a single Co adatom on two layers of pseudomorphic Mo on Ta(110)
functional: r2SCAN+rVV10
remark: the added element's arrangement is assumed
shortest adatom–Mo bond length at the global-minimum site: 2.39 Å
height above the topmost atom of the clean surface at the most stable adsorption site: 1.65 Å
net atomic charge from Bader analysis at the most stable site: -0.31 e
size of the adatom's Hirshfeld spin moment at its lowest-energy binding site: 1.98 μB

the aqueous cleavage of the Ge-O bond of Ge(OH)3-OGe(OH)3 (a cluster model of GeO2) by F⁻, 4 further explicit waters, etchant at 1 mol/L, associative path
functional: ωB97M-V/C-PCM//B3LYP-D4
remark: this method missed its lab check
product-complex free energy at 25 °C, referenced to the free reactants: -14.8 kJ mol⁻¹

iridium (Fm-3m, #225), (111) cleavage through a layer of substitutional Hf on Ir sites, Hf areal density 3.91 nm⁻², i.e. 1 per 4 in-plane primitive cells, uncharged cell, interlayer spacing 2.22 Å at the cut
functional: r2SCAN meta-GGA
remark: not checked against measurements
rigid ΔW_sep per Hf atom (doped minus pure crystal): 0.18 eV
critical cleavage stress σc for rigid separation: 41.0 GPa
relative change in peak traction with respect to the pure crystal: -3.3 %

the aqueous cleavage of the Si-O bond of Si(CH2Cl)(CH3)2-OSiH3 (a cluster model of a silylated oxide or low-k film) by water, 3 further explicit waters, in pure water, associative path
functional: PBE0-D3(BJ)/SMD//B3LYP-D4
remark: this method missed its lab check; in ωB97M-V/SMD it lies below a neighboring minimum, so is no barrier from that side
Gibbs free energy change from the isolated reactants to the second transition state (hydrogen transfer) at 25 °C: 119.6 kJ mol⁻¹

4H-silicon carbide, As dopant on a Si site adjacent to a Ti dopant on a Si site, 4H polytype, charge 0, spin 1/2, on the hexagonal site of Si and the quasi-cubic site of Si, about Cs symmetry, nucleus: Si with 4 C at 1.84 to 1.91 Å, 3.0 Å from the atom with the most spin
functional: HSE06 hybrid DFT
remark: the isotropic part lacks core polarization
smallest-magnitude principal value of the ²⁹Si hyperfine tensor: -45.5 MHz
²⁹Si A-tensor principal component of second-largest magnitude: -46.0 MHz
²⁹Si HF tensor principal value Aii (largest in magnitude): -50.3 MHz

amorphous indium-zinc oxide (2:1 In:Zn), O atom (bonded to 3 In and 1 Zn at 1.95 to 2.28 Å), pristine structure from quench run 3
functional: r2SCAN with semicore states
remark: such values missed their lab check; a learned potential made the glass
C_Q(¹⁷O): -1.13 MHz

ruthenium monosilicide (Pm-3m, #221), Cr impurity, Δμi ≤ 0 and vacancy E_f ≥ 0 as the only bounds on the rich limits, no limits from other compounds
functional: RPBE on r2SCAN geometries
remark: the same calculation in r2SCAN missed its lab check
equilibrium activation energy for diffusion by the Si vacancy mechanism, relative to its most stable site (Ru-rich limit): 3.75 eV
equilibrium activation energy Q for diffusion via Si vacancies in the Si-rich limit, measured from its lowest-energy site: 5.17 eV

amorphous indium-gallium oxide (1:1 In:Ga), O atom (bonded to 1 In and 2 Ga; to 3 Ga without the defect; 1.51 Å from the defect) at an O vacancy (charge +2; the missing O was bonded to 1 In and 2 Ga; nearest metals Ga at 1.8 Å, In at 1.9 Å, Ga at 2.9 Å, Ga at 3.2 Å and In at 3.7 Å)
functional: r2SCAN meta-GGA
remark: such values missed their lab check; a learned potential made the glass
C_Q(¹⁷O): 5.24 MHz
electric-field-gradient (EFG) asymmetry η: 0.43

bare β-Si3N4 (0001) surface, surface Si atom (bonded to 4 N; 0.5 Å below the adsorbate-free surface's top heavy atom) beside reacted CHF3 (split into CHF (on N) and 2 × F (on Si)), adsorption density 0.67 nm⁻²
functional: r2SCAN ΔSCF on r2SCAN+rVV10 geometries
remark: its lab check passed, but had no case like this; the surface is metastable, as it has a lower form; other products may be lower; less sure, as electrons probably drifted into a level that the hole pulls down
Si 2p3/2 core ionization energy (relative to the vacuum level of the surface with no adsorbate, calibrated using one experimental peak): 108.15 eV
Si 2p3/2 binding energy shift relative to the substrate peak: 1.34 eV
Si 2p3/2 final-state shift vs. the substrate line: -0.67 eV

CH3CH2I* → C2H5* + I* on Ru(0001) with 3.1 nm⁻² of preadsorbed N,N'-dimethylacetamidinate, 1.59 nm² cell, Me-amd: N,N'-dimethylacetamidinate
functional: rev-vdW-DF2
remark: this method missed its lab check on clean surfaces' barriers
ETS − EIS, with the adsorbed reactant as initial state: 0.29 eV
ETS − E(separately adsorbed products): 1.56 eV

monoclinic gallium oxide, S dopant on an O site adjacent to a missing Ga atom, mean bond lengths 1.84 Å to the 4 O neighbours of the Ga site and 1.91 Å to the 3 Ga neighbours of the O site, net magnetization 0 μB at charge -1 and 1 μB at charge -2, metastable configuration of charge -1
functional: HISS
remark: the same atoms are lower as another defect; a lower electronic state was found; one charge is never the lowest (negative U); such values missed their lab check
E(q = -1, Req of q = -2) − E(q = -1, Req of q = -1): 2.69 eV

P on In's site near the interface of pseudomorphic In0.5Ga0.5As on InP(001), 1.0 Å into the InP from interface 1, at a site bonded to 2 As + 2 P
functional: HSE06 hybrid DFT
remark: one site in one model; one charge is only metastable; this method missed its lab check
+1/0 trap level above the In0.5Ga0.5As valence band edge: 0.58 eV
conduction band minimum of In0.5Ga0.5As minus the (+1/0) charge transition level: -0.07 eV
+1/0 trap level above the InP valence band edge: 1.04 eV
conduction band minimum of InP minus the (+1/0) charge transition level: 0.28 eV
0/-1 trap level above the In0.5Ga0.5As valence band edge: 1.20 eV
conduction band minimum of In0.5Ga0.5As minus the (0/-1) charge transition level: -0.69 eV

α-cristobalite SiO2(101) surface with 4.9 single silanols/nm², etch step (*O)3Si(CH3) + HF(g) + H2O(g) → (*O)3SiF + CH4(g) + H2O(g) (HF replacing CH3, with H2O as the proton's relay), simulation cell of 1.63 nm²
functional: RPBE//r2SCAN+rVV10
remark: not checked against measurements; other bonds change too
energy of the separated products relative to the separated reactants: -1.42 eV
energy of the adsorbed products relative to the separated reactants: -1.44 eV
E(both gaseous products desorbed) − E(both adsorbed): 0.02 eV

Mo(CH2CHCH2)4* → Mo(CH2CHCH2)3(CH2CHCH)* + H* on Mo(110) with 11.4 × 10¹⁴ H atoms/cm² present beforehand, in-plane cell area 1.75 nm²
functional: harmonic transition-state theory on optB88-vdW//rev-vdW-DF2
remark: the same calculation in rev-vdW-DF2 missed its lab check on clean surfaces' barriers; may be too fast, as any rise to the separated fragments isn't counted
log10 of the forward rate constant in s⁻¹ at 200 °C: 8.8
log10 of the forward rate constant in s⁻¹ at 300 °C: 9.4
log10 of the forward rate constant in s⁻¹ at 400 °C: 9.8

hydroxylated monoclinic ZrO2(-111), with 4.5 bridging OH per nm², F atom (bonded to C, and to Zr of the surface) of intact adsorbed CHF3, coverage 0.75 per nm²
functional: r2SCAN ΔSCF on r2SCAN+rVV10 geometries
remark: its lab check passed, but had no case like this
F 1s core ionization energy (relative to the vacuum level of the surface with no adsorbate, calibrated using one experimental peak): 693.29 eV

Mg-substituted 3C-SiC (F-43m) at a doping level of 1.5×10²¹ atoms/cm³ (3.12% of Si lattice positions), periodically repeated neutral dopants, lattice constants fixed at the undoped r2SCAN values, no SOC
functional: HSE06 on r2SCAN geometries
remark: not checked against measurements; the valence band edge is ill-defined
ΔE on doping, lowest split VBM level (minority spin): -0.209 eV
minority-spin spectral weight of the lowest level of the split valence band edge: 70 %
shift of the second-lowest minority-spin VBM-derived level upon doping: 0.976 eV
minority-spin spectral weight carried by the second-lowest level arising from the splitting of the valence band maximum (VBM): 28 %